DFT results

Crystal, Space group, System, Theory, Remark, Result
monoclinic ZrO2, -, "La replacing Zr next to Ta replacing Zr, charge +1, spin 1/2, about C1 symmetry, nucleus: Zr with 7 O at 2.01 to 2.71 Å, 2.71 Å from the atom with the most spin", DD-PBE0 on HSE06 geometries, "a lower, rearranged state exists", spin-up minus spin-down electron count in the atom's Voronoi cell -0.012 electrons
aqueous cleavage of the Si-Sb bond of SiH2(OH)-SbH2 (a cluster model of antimony-doped silicon) by HF2⁻ with NH4⁺, -, "3 further explicit waters, etchant at 1 mol/L, its parts already together, associative path", ωB97M-V/C-PCM//B3LYP-D4, this method missed its lab check; the change with temperature is unreliable, base-10 logarithm of the per-bond Eyring rate in s⁻¹ at 80 °C and a pre-associated etchant concentration of 1 mol L⁻¹ 4.0
interstitial O near the interface of amorphous Al2O3 on bixbyite In2O3(001), -, "0.0 Å into the amorphous Al2O3 from interface 2, bonded to 1 Al + 1 In + 1 O at charge +2, bonded to 4 In at charge -2", HSE, one site in one model; one charge is only metastable; the defect moves or rebonds away from this site; its depth differs with its charge; this method missed its lab check; includes rebonding, configuration-coordinate difference ΔQ between the 0 and -1 charge states 19.0 amu^½ Å
bixbyite In2O3, Ia-3, "Ga on In's site next to Mo on In's site, charge +1, spin 1, on the In site with 6 O at a mean 2.18 Å and the In site with 6 O at a mean 2.19 Å, about C1 symmetry, nucleus: Mo with 6 O at 2.00 to 2.17 Å, part of the defect and with the most spin", DD-PBE0 on HSE06 geometries, -, spin-up minus spin-down electron count in the atom's Voronoi cell 1.622 electrons
surface reaction SiHCl3* → SiCl3* + H* on silicon-terminated tetragonal MoSi2(112) precovered with 2.4 (CH3)3CN/nm², -, 1.65 nm² cell, harmonic transition-state theory on RPBE//rev-vdW-DF2, "the barrier may be too low, as DFT didn't follow the whole path; may be too fast, as any rise to the separated fragments isn't counted", "log10(reaction probability per collision from the gas) at 300 °C, site blocking by the layer ignored -13.3"
amorphous In-Zn oxide (In:Zn = 1:2), -, "O atom (bonded to 2 In and 2 Zn at 2.04 to 2.28 Å), defect-free, quenched sample 5", HSE06 on r²SCAN geometries, such values missed their lab check; a learned potential made the glass, NQCC C_Q for ¹⁷O -2.97 MHz
"wz-AlN:Zn,Zr with 8.33% Zn and 8.33% Zr as percentages of all cation sites", -, "(0001) film at +1% biaxial strain, one quasi-random Al40Zn4Zr4N48 cell, lowest unconstrained path found for polarization reversal in 48 formula units", HSE06 on r²SCAN+rVV10 geometries, -, computed energy band gap (at the transition state) 2.93 eV
"AlH(CH3)2* → AlH(CH3)* + CH3* on the (111) face of Al3Sc, Al/Sc-terminated, with 3.0 Cp nm⁻² preadsorbed", -, 2.03 nm² cell, harmonic transition-state theory on RPBE//rev-vdW-DF2, the surface itself rearranges; may include a further rebuilding of the surface, "log10(k1/s⁻¹), forward step, T = 200 °C 1.6; log10(k1/s⁻¹), forward step, T = 300 °C 3.4; log10(k1/s⁻¹), forward step, T = 400 °C 4.7; log10 of the reverse rate constant in s⁻¹ at 300 °C, per site at unit coverages 3.3; log10(reaction probability per collision from the gas) at 300 °C, site blocking by the layer ignored -12.8"
"chlorinated m-HfO2(-111), Cl areal density 9.2 × 10¹⁴ cm⁻²", -, "reaction Hf(acnac)3* + Cl* → Hf vacancy + HfCl(acnac)3(g) (acnac = 4-iminopent-2-en-2-olate) at a top Hf atom (originally bonded to 4 O and 3 Cl), 1.31 nm² cell", r²SCAN+rVV10, not checked against measurements; includes the strain of a crowded layer; may include a rearrangement of the surface, etch product desorption energy 2.30 eV
hydroxylated (001) face of anatase-phase TiO2 bearing 4.7 terminal OH groups per square nanometer, -, "O atom (in C2H3O2; bonded to C; accepting 2 H bonds from O) of the adsorbed product of the step OH* + AcOH → OAc* + H2O, coverage 0.78 per nm²", r²SCAN ΔSCF on r²SCAN+rVV10 geometries, the real surface's full reconstruction is left out; the product may have lower forms, "EB(O 1s) (adsorbate-free surface E_vac = 0, calibrated to one experimental line) 537.33 eV; binding energy offset of the oxygen 1s photoemission peak from the substrate's own peak 1.67 eV; ΔBE_initial(O 1s) vs. substrate peak 0.08 eV; O 1s XPS shift due to final-state effects, measured from the substrate's own peak 1.59 eV"
hydrogen-free a-SiOC containing 9 at.% carbon (Si42C10O64 cell), -, "reaction Si-C + HBr → Si-Br + H-C of one molecule with one Si-C bond, at one 1.89 Å bond picked as typical, with the attacked Si bonded to 3 O and 1 C, and the leaving C to 4 Si at angles of 107°, 114° and 117° to the bond, in the product", r²SCAN+rVV10, the glass is a bond-switching model; the molecule splits at another bond first, leaving-group distance d(Si–C_lg) at the attacked Si 3.08 Å; distance of the molecule's bromine atom from the attacked silicon atom 2.32 Å; distance between the attacking molecule's bromine and the transferring hydrogen 2.58 Å; C···H distance (leaving atom to transferred atom) 1.08 Å
amorphous InGaO_x (In/Ga = 1/5), -, "Ga atom (with a share of the trapped electrons; neighbours O at 1.91, 1.92 and 1.96 Å; nearest metal Ga at 2.48 Å; 1.51 Å from the defect) at an O vacancy (charge 0; the missing O was bonded to 3 Ga; nearest metals Ga at 1.5 Å, Ga at 1.5 Å, Ga at 3.4 Å, Ga at 3.7 Å and Ga at 3.7 Å)", r²SCAN, not checked against measurements; a learned potential made the glass; includes a lasting rearrangement of the glass; with the core hole its sign may differ, Ga 1s BE shift (initial state only) vs. mean Ga BE of the defect-free film -0.09 eV; initial-state Ga 1s core-level binding energy shift relative to the same atom in the defect-free structure -0.46 eV